Calculated properties

Calculations on MoCl5 adsorbed on a full inhibitor layer of hexafluoroacetylacetone (enol) (bound by Hhfac → C5HO2F6* + ½ H2; 2.0 per nm²), less one molecule per cell, on clean W(110) surface (1.48 nm² cell) with r²SCAN+rVV10 yield a shortest distance from the molecule's Cl to the surface's W of 2.50 Å, a shortest distance from the molecule's Mo to the surface's W of 2.60 Å, a Mo height of the precursor above the pristine layer's top heavy atom of -2.2 Å and a net Bader charge of the adsorbed molecule of -1.74 e.